Computed values

When Al₂Ag₃Sr in P6/mmm (+1.5% uniaxial strain along [0001]) is calculated with PBEsol, the volume is 20.2 Å^3/atom.

We ran LAK on Rh₆NdGe₄ in P6̄m2 (at 16 GPa) and found that its density of states N(E) averaged over approximately E_F ± 0.4 eV is 0.345 states/eV per atom.

When Fe₄MnV₅ in P4/mmm (+3% biaxial strain in the (001) plane, other dimensions held) is calculated with r²SCAN (remark: doubtful), the magnetization M is 0.34 μB/atom.

When AsSeF in P2₁ is calculated with HISS, the computed energy gap is 2.52 eV.

We ran HSE06 on BiSc₂Y₂S₃ in Cmmm (remark: without LO-TO splitting) and found that its top zone-centre optical mode is 333 1/cm.

We ran PBE0 on Ag₂SiSeTe₂ in Cmc2₁ (+1.6% biaxial strain in the (100) plane, other dimensions held) and found that its computed energy gap is 1.59 eV.

We ran PBEsol on NiPtPdCu in F-43m (remark: without LO-TO splitting) and found that its top zone-centre optical mode is 223 1/cm.

We ran r²SCAN on ZnAg₄Hf in F4̄3m and found that its ρ_calc is 10.35 g/cm3, its mean nearest-neighbor separation is 2.829 Å, its lattice parameter along the a axis is 7.568 Å and its average distance from the Ag site to its 6 nearest neighbors is 2.676 Å.

We ran r²SCAN on Ru₆TaTi₅ in Cmmm (-1% biaxial strain in the (100) plane) and found that its lattice parameter along the a axis is 4.405 Å, its b-axis length is 12.96 Å, its c-axis length is 6.103 Å, its ρ_calc is 9.788 g/cm3, its mean nearest-neighbor separation is 2.634 Å and its distance from ruthenium to the closest atom in its first coordination shell is 2.628 Å.

When LiAg₂SbTe₄ in I4̄2m is calculated with HSE06, the computed minimum vertical band gap is 0.801 eV.

When Y₂STeH₂ in P3̄m1 is calculated with LDA, the hole effective mass (harmonic mean over directions) is 0.351 m0.

When orthorhombic perovskite MgGeO₃ is calculated with LDA, the CBM effective mass is 0.40 m0.

We ran TASK on CuKRb₂Cs₂As₂ in R3̄m (on the lattice of Cs2Rb2KCuSb2) and found that its computed minimum vertical band gap is 1.834 eV.

We ran PET-MAD-S 1.6+D3(BJ) (machine-learned potential) on ordered InTe₀.₅Se₀.₅ in P3m1 (P3m1 order with 0% unlike pairs) and found that its relative energy taking the P6̄m2 atomic ordering with 33% unlike-species pairs as zero is 4.036 meV per atom.

We ran PBEsol on La₂SrS₂F₄ in I4/mmm and found that its hole effective mass (harmonic mean over directions) is 0.622 m0, its isotropic shear modulus μ (Hill approximation) is 47.23 GPa, its modulus of elasticity (Hill average) is 121.3 GPa, its elastic stiffness c11 is 158.3 GPa and its elastic stiffness c12 is 58.40 GPa.

When Ag4Cd2SiGeS8 in Pm (+1% biaxial strain in the (001) plane) is calculated with r²SCAN, the hole effective mass (harmonic mean over directions) is 1.015 m0, the ΔE vs. the undeformed cell is 0.984 meV per atom and the mean in-plane stress σ_∥ (positive = tensile) is 0.730 GPa.

We ran r²SCAN on Al₆CuCoPt₄ in I4/mmm (-0.5% biaxial strain in the (001) plane) and found that its volume is 13.6 Å^3/atom.

We ran PBEsol on Pb₂Mn₂Yb in I4/mmm (remark: not the ground state) and found that its volume is 21.5 Å^3/atom.

We ran PET-OMat-S (machine-learned potential) on PbCdCu₂S₃Te in Cm and found that its volume is 24.7 Å^3/atom.

We ran r2SCANh on CBrAs in R3m (-1.5% biaxial strain in the (0001) plane) and found that its computed minimum vertical band gap is 3.967 eV.

When FeCo2Ga4 in I4/mmm (-2.4% biaxial strain in the (001) plane) is calculated with PBEsol, the highest spin magnetic moment among all atomic sites is 0.000 μ_B, the ΔE vs. the undeformed cell is 9.399 meV per atom and the degree of spin polarisation around E_F is -23.07 %.

We ran HSE06+D3 on C₁₈H₁₂P₄ in P1̄ (at 2 GPa) and found that its volume is 11.1 Å^3/atom.

We ran r²SCAN on MoPdO₄ in P2/c and found that its density of states N(E) averaged over approximately E_F ± 0.4 eV is 0.430 states/eV per atom.

We ran PBEsol on PdFeHf₂P₂ in P4̄m2 and found that its Θ_D (elastic) is 338.6 K.